formula; space group; case; method; remark; result
amorphous In-Ga-Zn oxide (In:Ga:Zn = 2:1:1); -; "O atom (bonded to 2 In and 1 Ga; 2.68 Å from the defect) at interstitial H (charge -1; as a hydroxyl; nearest metals Ga at 2.5 Å, Ga at 2.6 Å, In at 2.8 Å, Ga at 3.1 Å and Ga at 3.1 Å)"; LAK on r2SCAN geometries; "such values missed their lab check; a learned potential made the glass; it may ionize in a larger cell; metals trap two of the electrons, and in HSE06 such forms are almost never as stable as charge +1; includes a lasting rearrangement of the glass"; ¹⁷O quadrupolar coupling constant C_Q 4.73 MHz
bare W(110) surface; -; "reaction Ru(tmm)(CO)3 → Ru(tmm)(CO)2* + CO* (Ru(tmm)(CO)3 = tricarbonyl(trimethylenemethane)ruthenium) at a full inhibitor layer of trimethoxy(propyl)silane (bound by Si(nPr)(OMe)3 → SiC5H13O2* + CH2O* + ½ H2; 2.0 per nm²), 1.48 nm² cell"; rev-vdW-DF2//r2SCAN+rVV10; "not checked against measurements; a spectator ligand has slipped on or left its metal; other bonds change too; the inhibitors move aside, over an unknown barrier"; adsorbed-product state energy with respect to the isolated reactants 0.20 eV
amorphous Ta2O5 with 4.7×10¹⁴ OH/cm²; -; "reaction O-H* + Ru(tmm)(CO)3 → O-Ru(CO)3(tmm·H)* (Ru(tmm)(CO)3 = tricarbonyl(trimethylenemethane)ruthenium) at a full inhibitor layer of (dimethylamino)trimethylsilane (bound by SiMe3(NMe2) + H* → SiC3H9* + C2H7N; 3.9 per nm²), less one molecule per cell,, 1.27 nm² cell, gas at 10 Pa"; transition-state theory on ωB97M-V//r2SCAN+rVV10; "not checked against measurements; one patch of a glass that a learned potential made; the product can fall back, so it assumes a further step that takes 1 s; the slab has a lower form; with estimated vibrations"; "log10 of the site-normalised net rate (s⁻¹) at 150 °C, parallel reactions not considered -18.7; log10 of the site-normalised net rate (s⁻¹) at 250 °C, parallel reactions not considered -17.8; log10 of the site-normalised net rate (s⁻¹) at 350 °C, parallel reactions not considered -17.2"
CO2* → CO* + O* on Ru(10-15) precovered with 8.9 O/nm²; -; 1.35 nm² cell; harmonic transition-state theory on r2SCAN+rVV10//rev-vdW-DF2; "the same calculation in rev-vdW-DF2 missed its lab check on clean surfaces' barriers; the layer rearranges into a higher form than its reference, and a lower one may exist; the barrier may be too high, as the path starts above the reactants' lowest state; the search may have missed a lower arrangement of the layer"; lg(k_rev/s⁻¹) at 300 °C, site-normalised, unit coverages 5.0
bixbyite In2O3; -; O-site P (PO), charge +1; DFT (r2SCAN); such values missed their lab check; "O 1s binding energy shift relative to defect-free bulk in the initial-state approximation (single atom 3.8 Å from the defect centre) 0.86 eV; O 1s binding energy shift relative to defect-free bulk in the initial-state approximation (single atom 4.4 Å from the defect centre) 0.57 eV"
dissociation of an isolated AsOCl3 molecule into AsOCl2 and Cl⁻ upon capture of a free electron; -; -; B2GP-PLYP-D3(BJ)//ωB97X-D3(BJ); not checked against measurements; thermochemical reaction threshold ΔE(0 K) -0.56 eV
fluorinated α-Al2O3(0001), with 15.3 bridging F per nm²; -; recoil ejection of O from the surface, kick along the outward normal to the O atom, which has 4 O-Al bonds to the surface and lies 2.07 Å below the highest atom, 1.37 nm² cell at 0 K; DFT (r2SCAN); on a coarse k-mesh that may miss the band edges; computed pre-recoil slab bandgap 7.76 eV
gaseous Al(CF3)3; -; name: tris(trifluoromethyl)aluminium; binary-encounter-Bethe (BEB) theory on Hartree-Fock orbitals with an ωB97M-V threshold; not checked against measurements; "k_iz (Maxwellian, T_e = 2 eV) 5e-17 m³/s; k_iz (Maxwellian, T_e = 3 eV) 6e-16 m³/s; k_iz (Maxwellian, T_e = 5 eV) 6.2e-15 m³/s; k_iz (Maxwellian, T_e = 10 eV) 5.2e-14 m³/s"
dissociation of adsorbed SiI2 into adsorbed SiI and an adsorbed I atom on Si-terminated MnP-type RhSi(011) (axes b < a < c); -; -; harmonic transition-state theory on optB88-vdW//rev-vdW-DF2; the same calculation in rev-vdW-DF2 missed its lab check on barriers; "log10 of the forward rate constant in s⁻¹ at 200 °C 9.0; log10 of the forward rate constant in s⁻¹ at 300 °C 9.6; log10 of the forward rate constant in s⁻¹ at 400 °C 10.0; lg(k_rev/s⁻¹) at 300 °C, site-normalised, unit coverages 10.0; base-10 logarithm of the reactive sticking coefficient at 300 °C 0.0"
freestanding anatase (I41/amd) TiO2 (101) slab with 4 cation layers; -; in-plane lattice relaxed, with areas as cut, bare; r2SCAN+rVV10; "not checked against measurements; the k-mesh can miss a band edge"; "mean IE of the two faces 7.75 eV; electron affinity averaged over both surfaces 4.94 eV; computed VBM–CBM gap (counting any surface states) 2.80 eV"
Cl at the Σ3 (112)[1-10] symmetric tilt grain boundary in bcc Mo; -; one solute atom per 0.73 nm²; RPBE; only its sign in r2SCAN was checked against measurements; free-surface minus interface segregation energy per solute atom (Rice-Wang, negative = embrittling), with the solute at its as-cleaved surface site -4.71 eV
a single Co adatom on Co(0001) with Zr in a quarter of its top layer; -; -; RPBE; the added element's arrangement is assumed; "nearest-neighbor Co distance at the lowest-energy site 2.29 angstrom; adsorption height at the most stable site, measured from the clean surface's topmost atom 1.09 angstrom; net Bader charge at the lowest-energy adsorption site -0.33 e; unsigned Hirshfeld spin moment of the adatom in its ground-state adsorption site 1.99 Bohr magnetons"
methylated amorphous SiO2 (a model of SiOCH), with 2.8 Si-CH3 and 1.4 OH per nm²; -; diethyl disulfide adsorbed, 1.45 nm² cell; transition-state theory on HSE06-D3(BJ)//r2SCAN+rVV10; "not checked against measurements; one patch of a glass that a learned potential made; the slab may have a lower form"; "Arrhenius parameter E_a of molecular desorption at 250 °C 0.76 eV; 150 °C rate constant for desorption as the intact molecule, as log10(k/s⁻¹) 8.0; 250 °C rate constant for desorption as the intact molecule, as log10(k/s⁻¹) 9.7; 350 °C rate constant for desorption as the intact molecule, as log10(k/s⁻¹) 10.9; 450 °C rate constant for desorption as the intact molecule, as log10(k/s⁻¹) 11.7"
single H atom adsorbed on the pristine β-Si3N4(0001) surface; -; -; rev-vdW-DF2; "the same calculation in r2SCAN+rVV10 missed its lab check on barriers; the surface is metastable, as it has a lower form"; minimum activation energy for surface diffusion by hopping 2.179 eV
B3-type ZnO with Sr at 16.7% cation-site occupancy; -; stress-free, one quasi-random Zn40Sr8O48 cell; HSE06 on r2SCAN+rVV10 geometries; this method missed its lab check; computed VBM–CBM gap (counting any defect levels) 2.79 eV
gaseous BMeI2⁺; -; doublet, rearranged, cation of: diiodo(methyl)borane; ωB97X-D3(BJ); -; "B–C distance 1.523 angstrom; shortest d(B–I) 2.123 angstrom"
H–O bond scission of OH* to H* + O* over the Si termination of NbSi2(10-12); -; -; rev-vdW-DF2; -; "O-H bond length in the transition state (breaking bond) 1.42 angstrom; transition-state imaginary-mode wavenumber with immobile slab atoms, sign dropped 1372 cm^-1; net charge on the adsorbate at the saddle point (Bader partitioning) -1.27 e; ZPE difference between transition state and initial state -0.20 eV"
gaseous OsH; -; name: osmium monohydride; ωB97X-D3(BJ); -; "zero-point energy 0.139 eV; harmonic vibrational frequency 2245 cm^-1"
aminated monoclinic HfO2(001), with 3.8 bridging NH2 and 3.8 bridging OH per nm²; -; reaction N-H* + HfCl4 → N-HfCl3* + HCl (first ligand exchange), 1.06 nm² cell; ωB97M-V//r2SCAN+rVV10; not checked against measurements; "adsorption energy before reaction (negative if bound) -2.60 eV; E(separated products, best site found) − E(separated reactants) -1.18 eV"
gaseous W(NtBu)2; -; name: bis(tert-butylimido)tungsten; ωB97M-V without VV10//ωB97X-D3(BJ); spin-contaminated; μ 0.75 D
non-crystalline In–Ga–Zn oxide with [In]:[Ga]:[Zn] = 3:1:2; -; O atom (neighbours Ga at 1.82 Å (which has 4 O), Ga at 1.85 Å (4 O), In at 2.17 Å (5 O)), defect-free, quenched sample 5; LAK ΔSCF on r2SCAN geometries; "not checked against measurements; a learned potential made the glass"; ΔE_B(O 1s) with respect to the pristine-film O average 0.89 eV
amorphous Ga-Zn mixed oxide with a molar Ga-to-Zn ratio of 1:5; -; "H atom (neighbours Zn at 1.78 Å (which has 3 O), Zn at 1.83 Å (3 O), Zn at 1.93 Å (3 O); nearest O at 2.91 and 2.98 Å) at an O vacancy holding one H (charge +1; as H on metal; the missing O was bonded to 4 Zn; nearest metals Zn at 1.8 Å, Zn at 1.9 Å, Zn at 1.9 Å, Zn at 2.7 Å and Ga at 3.8 Å)"; LAK on r2SCAN geometries; "such values missed their lab check, which had only other elements; a learned potential made the glass"; "electric quadrupole coupling constant C_Q of the ²H nucleus -0.037 MHz; quadrupolar asymmetry 0.25"
W5Si3; I4/mcm; migration of a lattice W atom into a neighboring V_W site, 2.47 Å jump with fractional vector 0, 0, -0.5, from the 4b W site to an equivalent one; RPBE; not checked against measurements; migration energy E_m 2.72 eV
gas-phase dissociation ZnMe(OSiH3)⁻ → ZnMe + SiH3O⁻; -; -; ωB97M-V//ωB97X-D3(BJ); not checked against measurements; dissociation energy at 0 K 1.57 eV